| Crystal | Space group | Case | Method | Remark | Result |
|---|---|---|---|---|---|
| ordered W$_{0.75}$Mo$_{0.25}$Se$_{2}$ | P$\bar{6}$m2, No. 187 | (0001) plane strained biaxially by +2.4% | rVV10 | - | energy relative to the unstrained cell 14.89 meV/atom; mean in-plane stress, positive in tension 4.487 GPa |
| MnCuAs | P4/nmm, No. 129 | (001) plane strained biaxially by -2% | CHGNet 0.3.0 (machine-learned potential) | not the ground state | lowest optical phonon at the zone centre (negative if imaginary) 53.96 cm⁻¹ |
| MoW$_{2}$Nb | Fm$\bar{3}$m, No. 225 | - | rev-vdW-DF2 | - | bulk modulus 274 GPa |
| Ag$_{2}$BaBr$_{8}$ | I422, No. 97 | - | r2SCAN meta-GGA | doubtful: it relaxed to a cell whose proportions differ from the given one's by over 8% | calculated band gap 0.3 eV |
| SrCaZrPbO6 | R3, No. 146 | +1.6% axial strain in the [1-100] direction | GGA-PBEsol | - | volume 14 Å³ per atom |
| VZrI$_{6}$ | P$\bar{3}$1m, No. 162 | - | PET-OMat-S+D3(BJ) (machine-learned potential) | not the ground state | elastic constant C11 28.89 GPa; elastic constant C12 3.57 GPa; elastic constant C13 1.95 GPa; elastic constant C33 44.27 GPa; elastic constant C44 -0.83 GPa |
| SrAgAs | P4/nmm, No. 129 | - | HSE06 hybrid DFT | - | calculated band gap 0.3 eV |
| Pd$_{2}$AuMg | P4/mmm, No. 123 | - | GGA-PBEsol | - | density of states within about 0.2 eV of the Fermi level 0.591 states/eV per atom; mean Fermi velocity 4.752 10⁵ m/s; shear modulus (Hill average) 53.55 GPa; Young's modulus (Hill average) 143.4 GPa; elastic constant C11 190.0 GPa; elastic constant C12 114.9 GPa |
| B$_{5}$N$_{3}$PAs | Imm2, No. 44 | strained +1.5% in shear between [001] and [100] | GGA-PBEsol | doubtful: the cell may not be fully relaxed | calculated band gap 0.2 eV |
| B$_{4}$N$_{2}$AsP | Pm, No. 6 | at 3 gigapascals | r2SCAN meta-GGA | - | density of states within about 0.2 eV of the Fermi level 0.014 states/eV per atom |
| NbGaMg$_{4}$O$_{8}$ | F$\bar{4}$3m, No. 216 | - | GGA-PBEsol | - | volume 11 Å³ per atom |
| CoLuPO | P4/nmm, No. 129 | (001) plane strained biaxially by -1.5% | r2SCAN meta-GGA | - | density of states within about 0.2 eV of the Fermi level 0.232 states/eV per atom; spin polarisation near the Fermi level 38.75 %; largest spin moment on one atom 0.503 μB; energy relative to the unstrained cell 5.303 meV/atom; mean in-plane stress, positive in tension -4.162 GPa |
| ordered Ga$_{0.25}$Al$_{0.75}$As$_{0.5}$P$_{0.25}$Sb$_{0.25}$ | Pm, No. 6 | (001) plane strained biaxially by +0.5% | HSE06 hybrid DFT | without LO-TO splitting | top optical phonon 412 cm⁻¹ |
| HgMg$_{2}$SSe$_{2}$ | P3m1, No. 156 | - | r2SCAN meta-GGA | - | hole mass (harmonic mean over directions) 0.323 m_e |
| Rb2SF4Cl2 | I4/m | - | GGA-PBEsol | without LO-TO splitting | top optical phonon 490 cm⁻¹ |
| Al5AsSb4 | Imm2 | at 2 GPa | r2SCAN meta-GGA | - | longest distance from Sb to its first shell of neighbours 2.651 Å; change in volume -3.119 % |